First-principles data

delta-Al3Ni2, (0001) surface, 4.9 Å thick layer; PBE+D2 (remark: doubtful: it includes the strain energy of another functional's geometry); surface formation energy: 2.01 J/m^2
monoclinic SrCaZr2Nb4O16 (space group C2, #5); rSCAN (remark: doubtful: it includes the strain energy of another functional's geometry); ΔE_f: -3.28 eV/atom
orthorhombic ordered Cd0.5Zn0.5O (space group Pmc2_1, #26), (010) surface, 18.2 Å thick layer; HSE06@PBE; valence band maximum below the vacuum level: 6.87 eV
tetragonal SrCaPCl (space group P4/mmm, #123); DFT-PBEsol; ΔE_f: -1.63 eV/atom
orthorhombic ordered Hf0.25Ti0.75O2 (space group Amm2, #38); PBE+U; average electronic part of the relative permittivity: 5.633; polarization-averaged long-wavelength refractive index: 2.373
epsilon-HfH2, W_Hf, sublattice concentration 1/16; DFT-PBEsol; substitutional energy: 2.83 eV
monoclinic BiSbSeTe2 (space group C2/m, #12); PBE+D3(BJ); a-axis length: 19.84 angstrom; cell length b: 4.242 angstrom; unit cell dimension c: 7.362 angstrom; density ρ: 7.181 g/cm³; nearest-neighbor distance averaged over all atoms: 3.003 angstrom; β (conventional cell): 97.03 deg
FeB-type MnB, (001) surface, 6.1 Å thick layer; rev-vdW-DF2 (remark: doubtful: it includes the strain energy of another functional's geometry); surface formation energy: 3.62 J/m^2
SiGe (space group P3m1), (11-20) surface, 7.9 Å film, hydrogen-capped; DFT-PBE; valence band maximum below the vacuum level: 4.61 eV
W2MoS5Te (space group Cm); DFT-PBE (remark: doubtful); average electron effective mass: 0.61 m_0
monoclinic HfTaSe4 (space group C2/m, #12), 2D form, N = 2 layers; DFT-PBE; workfunction: 4.86 eV
cubic NbCu2 (space group Fd-3m, #227); rev-vdW-DF2 (remark: doubtful); D(E) averaged from about 0.4 eV below to about 0.4 eV above E_F: 1.256 states/eV per atom